Computed values

Task: estimate the rev-vdW-DF2 result for an adlayer of atomic F on Ru(0001) (1.02 nm² cell) (remark: at best metastable in rev-vdW-DF2; a forced packing, past saturation).
Answer: E_form per adsorbate (mean, 21.6 nm⁻², F₂(g) reference) -1.91 eV

Task: estimate the r2SCAN+rVV10//rev-vdW-DF2 result for P-covered tetragonal MoSi₂(112) surface with Si termination (atomic P adlayer) (in-plane cell area 1.24 nm²) (remark: not checked against measurements; the surface itself rearranges; lies above a mixture of thinner and denser layers in rev-vdW-DF2; may be far too high, as forms that rebuild the surface were set aside).
Answer: adlayer formation energy per adsorbate at 12.1/nm², with gaseous PH₃ and H₂ as reference states -0.37 eV

Q: What does rev-vdW-DF2 give for an adlayer of Cp on Ru/Si-terminated CsCl-type RuSi(110) (0.97 nm² cell) (remark: not checked against measurements)?
A: The adlayer formation energy per adsorbate at 1.0/nm², with gaseous CH₄ and H₂ as reference states is 5.10 eV, the adlayer formation energy per adsorbate at 2.1/nm², with gaseous CH₄ and H₂ as reference states is 5.05 eV, the adlayer formation energy per adsorbate at 3.1/nm², with gaseous CH₄ and H₂ as reference states is 5.33 eV and the adlayer formation energy per adsorbate at 4.1/nm², with gaseous CH₄ and H₂ as reference states is 5.49 eV.

Q: What does optB88-vdW//rev-vdW-DF2 give for SiF adlayer on the Si-terminated NbSi₂ (101̄2) facet (in-plane cell area 1.53 nm²) (remark: not checked against measurements; the surface itself rearranges; at best metastable in rev-vdW-DF2)?
A: The adlayer formation energy per adsorbate at 11.7 nm⁻², from HF(g), SiH₄(g) and H₂(g) is -1.24 eV and the adlayer formation energy per adsorbate at 13.0 nm⁻², from HF(g), SiH₄(g) and H₂(g) is -1.13 eV.

Task: estimate the optB88-vdW//rev-vdW-DF2 result for an adlayer of atomic I on Mo/N-terminated β-Mo2N(001) (1.08 nm² cell) (remark: not checked against measurements).
Answer: E_form per adsorbate (mean, 6.5 nm⁻², I2(g) reference) -2.14 eV

Task: estimate the optB88-vdW//rev-vdW-DF2 result for CH₂CHCH₂(ads) on δ-Ni₂Si(100), Ni termination, axes chosen so that b < a < c (in-plane cell area 1.05 nm²) (remark: not checked against measurements).
Answer: adlayer formation energy per adsorbate at 6.7/nm², with gaseous CH₄ and H₂ as reference states 2.97 eV

Q: What does r2SCAN+rVV10//rev-vdW-DF2 give for an adlayer of atomic I on Si-terminated IrSi(011) (axes b < a < c) (1.57 nm² cell) (remark: not checked against measurements; lies above a mixture of thinner and denser layers in rev-vdW-DF2)?
A: The E_form per adsorbate (mean, 8.3 nm⁻², I2(g) reference) is -1.31 eV and the E_form per adsorbate (mean, 8.9 nm⁻², I2(g) reference) is -1.22 eV.

Q: What does RPBE//rev-vdW-DF2 give for an adlayer of MoCp on Mo(111) (in-plane cell area 1.55 nm²) (remark: not checked against measurements; at best metastable in rev-vdW-DF2; a forced packing, past saturation)?
A: The E_f per adsorbate at 5.8 nm⁻² (average, referenced to Mo(s), CH₄(g) and H₂(g)) is 7.63 eV.

Q: What does r2SCAN+rVV10//rev-vdW-DF2 give for an adlayer of dmap on Ni(111) (0.85 nm² cell, dmap: 1-dimethylamino-2-propoxide) (remark: not checked against measurements)?
A: The mean formation energy per adsorbate at 1.2 per nm², referenced to CH₄(g), H₂O(g), NH₃(g) and H₂(g) is 3.11 eV and the mean formation energy per adsorbate at 2.4 per nm², referenced to CH₄(g), H₂O(g), NH₃(g) and H₂(g) is 3.58 eV.

Task: estimate the r2SCAN+rVV10//rev-vdW-DF2 result for Al(CH₃) overlayer on Rh(211) (in-plane cell area 1.07 nm²) (remark: not checked against measurements; at best metastable in rev-vdW-DF2; a forced packing, past saturation; the slab's lower magnetic state isn't used).
Answer: E_f per adsorbate at 12.2 nm⁻² (average, referenced to Al(s), CH₄(g) and H₂(g)) -1.04 eV

Task: estimate the optB88-vdW//rev-vdW-DF2 result for atomic silicon adsorbed as a layer on Cu(111) (in-plane cell area 0.9 nm²) (remark: at best metastable in rev-vdW-DF2).
Answer: adlayer formation energy per adsorbate at 15.5/nm², with gaseous SiH₄ and H₂ as reference states -0.12 eV, adlayer formation energy per adsorbate at 16.6/nm², with gaseous SiH₄ and H₂ as reference states -0.02 eV and adlayer formation energy per adsorbate at 17.7/nm², with gaseous SiH₄ and H₂ as reference states 0.12 eV

Task: estimate the rev-vdW-DF2 result for CH₃C adlayer on the Si-terminated CoSi₂ (111) facet (in-plane cell area 1.12 nm²) (remark: not checked against measurements; lies above a mixture of thinner and denser layers in rev-vdW-DF2).
Answer: adlayer formation energy per adsorbate at 1.8/nm², with gaseous CH₄ and H₂ as reference states 2.44 eV

Q: What does rev-vdW-DF2 give for an adlayer of TiCp on N/Ti-terminated TiN(100) (1.34 nm² cell) (remark: not checked against measurements; lies above a mixture of thinner and denser layers in rev-vdW-DF2)?
A: The E_f per adsorbate at 1.5 nm⁻² (average, referenced to Ti(s), CH₄(g) and H₂(g)) is 4.56 eV.

Q: What does rev-vdW-DF2 give for an adlayer of OH on Si-terminated NiSi2(111) (1.15 nm² cell) (remark: not checked against measurements; the surface itself rearranges; may be far too high, as forms that rebuild the surface were set aside)?
A: The adlayer formation energy per adsorbate at 13.0/nm², with gaseous H₂O and H₂ as reference states is -0.99 eV and the adlayer formation energy per adsorbate at 15.6/nm², with gaseous H₂O and H₂ as reference states is -0.89 eV.

Q: What does optB88-vdW//rev-vdW-DF2 give for an adlayer of Al(CH3) on W(110) (1.14 nm² cell) (remark: not checked against measurements; a forced packing, past saturation)?
A: The E_f per adsorbate at 11.4 nm⁻² (average, referenced to Al(s), CH₄(g) and H₂(g)) is -0.48 eV and the E_f per adsorbate at 12.3 nm⁻² (average, referenced to Al(s), CH₄(g) and H₂(g)) is -0.18 eV.

Q: What does r2SCAN+rVV10//rev-vdW-DF2 give for an adsorbed OH layer on the Si-terminated (021) surface of C49-phase TiSi₂ (lattice constants a < c < b) (in-plane cell area 1.36 nm²) (remark: not checked against measurements)?
A: The adlayer formation energy per adsorbate at 0.7/nm², with gaseous H₂O and H₂ as reference states is -1.47 eV, the adlayer formation energy per adsorbate at 2.2/nm², with gaseous H₂O and H₂ as reference states is -1.43 eV, the adlayer formation energy per adsorbate at 3.7/nm², with gaseous H₂O and H₂ as reference states is -1.37 eV, the adlayer formation energy per adsorbate at 5.9/nm², with gaseous H₂O and H₂ as reference states is -1.30 eV and the adlayer formation energy per adsorbate at 7.4/nm², with gaseous H₂O and H₂ as reference states is -1.27 eV.

Task: estimate the r2SCAN+rVV10//rev-vdW-DF2 result for an adlayer of CN on Si-terminated tetragonal WSi2(112) (1.24 nm² cell) (remark: not checked against measurements).
Answer: adlayer formation energy per adsorbate at 0.8 nm⁻², from CH₄(g), NH₃(g) and H₂(g) 2.54 eV and adlayer formation energy per adsorbate at 3.2 nm⁻², from CH₄(g), NH₃(g) and H₂(g) 2.70 eV

Q: What does RPBE//rev-vdW-DF2 give for Ti₅Si₃(0001) slab with Si/Ti termination and a CN adsorbate layer (in-plane cell area 1.44 nm²) (remark: not checked against measurements; the program warned about an electronic state)?
A: The adlayer formation energy per adsorbate at 0.7 nm⁻², from CH₄(g), NH₃(g) and H₂(g) is 1.11 eV.

Q: What does optB88-vdW//rev-vdW-DF2 give for CH adlayer on the Si-terminated Mo₅Si₃ (110) facet (in-plane cell area 1.01 nm²) (remark: not checked against measurements; the surface itself rearranges)?
A: The adlayer formation energy per adsorbate at 13.9/nm², with gaseous CH₄ and H₂ as reference states is 1.75 eV and the adlayer formation energy per adsorbate at 14.9/nm², with gaseous CH₄ and H₂ as reference states is 1.81 eV.

Task: estimate the rev-vdW-DF2 result for an adlayer of EtCp on Al-terminated RuAl(100) (in-plane cell area 1.61 nm²) (remark: not checked against measurements).
Answer: adlayer formation energy per adsorbate at 5.6/nm², with gaseous CH₄ and H₂ as reference states 6.84 eV

Task: estimate the optB88-vdW//rev-vdW-DF2 result for CoAl(110) slab with Al/Co termination and a N(CH₃)₂ adsorbate layer (in-plane cell area 0.91 nm²) (remark: not checked against measurements).
Answer: adlayer formation energy per adsorbate at 1.1 nm⁻², from CH₄(g), NH₃(g) and H₂(g) 1.16 eV, adlayer formation energy per adsorbate at 2.2 nm⁻², from CH₄(g), NH₃(g) and H₂(g) 1.12 eV, adlayer formation energy per adsorbate at 3.3 nm⁻², from CH₄(g), NH₃(g) and H₂(g) 1.17 eV and adlayer formation energy per adsorbate at 4.4 nm⁻², from CH₄(g), NH₃(g) and H₂(g) 1.16 eV

Q: What does optB88-vdW//rev-vdW-DF2 give for the CHC adlayer on the Si-terminated TiSi(210) surface (b < c < a) (in-plane cell area 0.97 nm²) (remark: not checked against measurements; the surface itself rearranges; at best metastable in rev-vdW-DF2)?
A: The adlayer formation energy per adsorbate at 10.3/nm², with gaseous CH₄ and H₂ as reference states is 3.57 eV.

Q: What does RPBE//rev-vdW-DF2 give for an adlayer of CHC on Al-terminated Al3Ti(110) (1.4 nm² cell) (remark: not checked against measurements; the surface itself rearranges)?
A: The adlayer formation energy per adsorbate at 4.3/nm², with gaseous CH₄ and H₂ as reference states is 3.60 eV, the adlayer formation energy per adsorbate at 5.0/nm², with gaseous CH₄ and H₂ as reference states is 3.60 eV, the adlayer formation energy per adsorbate at 5.7/nm², with gaseous CH₄ and H₂ as reference states is 3.70 eV and the adlayer formation energy per adsorbate at 7.1/nm², with gaseous CH₄ and H₂ as reference states is 3.80 eV.

Q: What does rev-vdW-DF2 give for atomic iodine adsorbed as a layer on Al-terminated Ni₂Al₃(101̄1) (in-plane cell area 1.21 nm²) (remark: not checked against measurements)?
A: The E_form per adsorbate (mean, 5.8 nm⁻², I2(g) reference) is -1.92 eV, the E_form per adsorbate (mean, 6.6 nm⁻², I2(g) reference) is -1.78 eV and the E_form per adsorbate (mean, 7.4 nm⁻², I2(g) reference) is -1.71 eV.

Q: What does rev-vdW-DF2 give for an adlayer of TiCp on Al-terminated γ-TiAl(110) (in-plane cell area 1.83 nm²) (remark: not checked against measurements; the program warned about an electronic state)?
A: The E_f per adsorbate at 0.5 nm⁻² (average, referenced to Ti(s), CH₄(g) and H₂(g)) is 3.79 eV, the E_f per adsorbate at 1.1 nm⁻² (average, referenced to Ti(s), CH₄(g) and H₂(g)) is 3.77 eV, the E_f per adsorbate at 1.6 nm⁻² (average, referenced to Ti(s), CH₄(g) and H₂(g)) is 3.75 eV, the E_f per adsorbate at 2.2 nm⁻² (average, referenced to Ti(s), CH₄(g) and H₂(g)) is 3.74 eV, the E_f per adsorbate at 3.3 nm⁻² (average, referenced to Ti(s), CH₄(g) and H₂(g)) is 3.93 eV and the E_f per adsorbate at 3.8 nm⁻² (average, referenced to Ti(s), CH₄(g) and H₂(g)) is 4.01 eV.

Q: What does r2SCAN+rVV10//rev-vdW-DF2 give for an adlayer of atomic Pt on Pt(111) (in-plane cell area 1.29 nm²) (remark: not checked against measurements; lies above a mixture of thinner and denser layers in rev-vdW-DF2)?
A: The average formation energy per adsorbed species at 2.3 per square nanometre, referred to solid platinum is 0.81 eV, the average formation energy per adsorbed species at 4.7 per square nanometre, referred to solid platinum is 0.62 eV, the average formation energy per adsorbed species at 7.0 per square nanometre, referred to solid platinum is 0.46 eV, the average formation energy per adsorbed species at 9.3 per square nanometre, referred to solid platinum is 0.33 eV and the average formation energy per adsorbed species at 11.7 per square nanometre, referred to solid platinum is 0.21 eV.

Q: What does rev-vdW-DF2 give for C5H5 adsorbed on the Ni/Si-terminated NiSi(111) surface (in-plane cell area 1.16 nm²) (remark: not checked against measurements)?
A: The adlayer formation energy per adsorbate at 0.9/nm², with gaseous CH₄ and H₂ as reference states is 4.28 eV, the adlayer formation energy per adsorbate at 1.7/nm², with gaseous CH₄ and H₂ as reference states is 4.33 eV, the adlayer formation energy per adsorbate at 2.6/nm², with gaseous CH₄ and H₂ as reference states is 4.37 eV and the adlayer formation energy per adsorbate at 5.2/nm², with gaseous CH₄ and H₂ as reference states is 5.68 eV.

Q: What does optB88-vdW//rev-vdW-DF2 give for atomic Ir adlayer on Al/Ir-terminated IrAl(110) (in-plane cell area 1.02 nm²) (remark: not checked against measurements)?
A: The average formation energy per adsorbed species at 1.0 per square nanometre, referred to solid iridium is 1.55 eV and the average formation energy per adsorbed species at 15.6 per square nanometre, referred to solid iridium is 0.33 eV.

Q: What does RPBE//rev-vdW-DF2 give for NH₂-covered Si-terminated PtSi(011) (cell axes b < a < c) (in-plane cell area 1.58 nm²) (remark: not checked against measurements; the surface itself rearranges; lies above a mixture of thinner and denser layers in rev-vdW-DF2)?
A: The adlayer formation energy per adsorbate at 7.0/nm², with gaseous NH₃ and H₂ as reference states is -0.42 eV and the adlayer formation energy per adsorbate at 7.6/nm², with gaseous NH₃ and H₂ as reference states is -0.37 eV.

Q: What does rev-vdW-DF2 give for an adlayer of NH2 on Si-terminated Mo3Si(110) (1.35 nm² cell) (remark: not checked against measurements; the surface itself rearranges; at best metastable in rev-vdW-DF2; a forced packing, past saturation)?
A: The adlayer formation energy per adsorbate at 17.7/nm², with gaseous NH₃ and H₂ as reference states is 0.29 eV.

Task: estimate the RPBE//rev-vdW-DF2 result for an adlayer of NH₂ on silicon-terminated RhSi (011) of MnP prototype (lattice constants b < a < c) (in-plane cell area 1.58 nm²) (remark: not checked against measurements; the surface itself rearranges; at best metastable in rev-vdW-DF2; may be far too high, as forms that rebuild the surface were set aside).
Answer: adlayer formation energy per adsorbate at 15.2/nm², with gaseous NH₃ and H₂ as reference states 0.61 eV

Task: estimate the r2SCAN+rVV10//rev-vdW-DF2 result for an adlayer of atomic H on Al/Cu-terminated θ-CuAl2(101) (1.41 nm² cell) (remark: not checked against measurements; the surface itself rearranges).
Answer: E_form per adsorbate (mean, 14.9 nm⁻², H₂(g) reference) -0.17 eV, E_form per adsorbate (mean, 17.1 nm⁻², H₂(g) reference) -0.13 eV and E_form per adsorbate (mean, 23.4 nm⁻², H₂(g) reference) -0.03 eV